Calculated properties

| Crystal | System | Theory | Remark | Result |
|---|---|---|---|---|
| GeS₂ (amorphous) | reaction Ge-S + HF → Ge-F + H-S of one molecule with one Ge-S bond, after reaction at a typical 2.23 Å bond between the Ge under attack (4 S neighbors) and the leaving S (2 Ge neighbors, bond angle 109°) | r²SCAN+rVV10 | a learned potential made the glass | net atomic charge on the attacked Ge (Bader) 1.69 e; partial charge (Bader) on the leaving S -0.29 e; Bader charge of the fluorine from the molecule -0.72 e; Bader effective charge of the H atom that undergoes transfer 0.01 e |
| GeO₂ (amorphous) | reaction Ge-O + HF → Ge-F + H-O of one molecule with one Ge-O bond, one typical scissile bond of 1.75 Å in the bare host, first coordination shell of the Ge to be attacked: 4 O, of the leaving O: 2 Ge subtending 132° | r²SCAN+rVV10 | a learned potential made the glass | net atomic charge on the attacked Ge (Bader) 2.50 e; partial charge (Bader) on the leaving O -1.26 e |